the aqueous cleavage of the Si-H bond of SiH(SiH3)(OH)-H (a cluster model of silicon) by HF2⁻, 3 further explicit waters, etchant at 1 mol/L, associative path by r2SCAN-D4/SMD//B3LYP-D4 (remark: this method missed its lab check) → ΔG‡ at 25 °C (maximum rise in G from the reactants or any prior minimum) 48.1 kJ mol⁻¹, log10 k (Eyring, per bond, k in s⁻¹, 25 °C, 1 M etchant) 4.4
aqueous cleavage of the Si-C bond of SiF3-CH2SiH3 (a cluster model of SiC or SiCO) by water (helped by ethylenediamine), 3 further explicit waters, etchant at 1 mol/L, an alternative to the lowest path found, associative path by LC-ωPBE-D3(BJ)/SMD//B3LYP-D4 (remark: this method missed its lab check) → ΔG‡ at 25 °C (maximum rise in G from the reactants or any prior minimum) 146.4 kJ mol⁻¹
the aqueous cleavage of the Si-Si bond of Si(OH)3-SiH2F (a cluster model of silicon) by F⁻, 3 further explicit waters, etchant at 1 mol/L, an alternative to the lowest path found, associative path by r2SCAN-D4/SMD//B3LYP-D4 (remark: this method missed its lab check) → ΔG‡ at 25 °C (maximum rise in G from the reactants or any prior minimum) 46.8 kJ mol⁻¹
wet-chemical oxidation of the Ge-Ge bond in the germanium model cluster GeH(GeH₃)₂-GeH₃ by aqueous H₂O₂ containing F⁻, 3 further explicit waters, etchant at 1 mol/L, its parts already together, one-step oxidation by LC-ωPBE-D3(BJ)/SMD//B3LYP-D4 (remark: this method missed its lab check; ωB97M-V's barriers for Ge and SiGe are far above those from measured etch rates) → ΔG‡ at 25 °C (maximum rise in G from the reactants or any prior minimum) 189.7 kJ mol⁻¹, log10 k (Eyring, per bond, k in s⁻¹, 25 °C, 1 M preassociated etchant) -20.4
the aqueous cleavage of the Hf-O bond of Hf(OH)3-OAl(OH)2(H2O) (a cluster model of doped or mixed HfO2) by HCl, 3 further explicit waters, etchant at 1 mol/L, its parts already together, direct path with no adduct by ωB97M-V/SMD//B3LYP-D4 (remark: this method missed its lab check; the metal has fewer neighbors than in many solids, so may react far more easily than its film; the metal may hold too few waters; ωB97M-V's barriers on metals are below measured ones; forms with a further bridge, which can be much lower, were left out) → Δ‡G at 25 °C (greatest increase from the reactants or any preceding local minimum, counting those off the path) 51.6 kJ mol⁻¹, log10 k (Eyring, per bond, k in s⁻¹, 25 °C, 1 M preassociated etchant) 3.8
reaction of HBr with Ti(OH)₃–OTi(OH)₃ (model compound for TiO₂) that cleaves the Ti–O linkage in aqueous solution, 3 further explicit waters, etchant at 1 mol/L, its parts already together, a path on which the metal first binds the new group by LC-ωPBE-D3(BJ)/SMD//B3LYP-D4 (remark: this method missed its lab check; rough, as its top isn't a saddle; the metal has fewer neighbors than in many solids, so may react far more easily than its film; the metal may hold too few waters; ωB97M-V's barriers on metals are below measured ones; forms with a further bridge, which can be much lower, were left out) → ΔG‡ at 25 °C (maximum rise in G from the reactants or any prior minimum) 44.2 kJ mol⁻¹, log10 k (Eyring, per bond, k in s⁻¹, 25 °C, 1 M preassociated etchant) 5.1
SiH₂(OH)-SiF₃ + HO₂⁻ reaction in water (Si–Si bond oxidation, silicon cluster model), 3 further explicit waters, etchant at 1 mol/L, an alternative to the lowest path found, multistep oxidation by ωB97M-V/C-PCM//B3LYP-D4 (remark: this method missed its lab check) → ΔG‡ at 25 °C (maximum rise in G from the reactants or any prior minimum) 75.1 kJ mol⁻¹
HCl-assisted oxidation by H₂O₂ in water of the Ge-Si bond in a GeH₂(OH)-SiH₃ cluster representing SiGe, 3 further explicit waters, etchant at 1 mol/L, its parts already together, multistep oxidation by LC-ωPBE-D3(BJ)/SMD//B3LYP-D4 (remark: this method missed its lab check; ωB97M-V's barriers for Ge and SiGe are far above those from measured etch rates) → ΔG‡ at 25 °C (maximum rise in G from the reactants or any prior minimum) 123.2 kJ mol⁻¹, log10 k (Eyring, per bond, k in s⁻¹, 25 °C, 1 M preassociated etchant) -8.8